{"compound": "diffusion of the interstitial C in bulk B20 CoSi", "method": "r²SCAN", "remark": "this method missed its lab check", "energy barrier for migration [eV]": 0.61}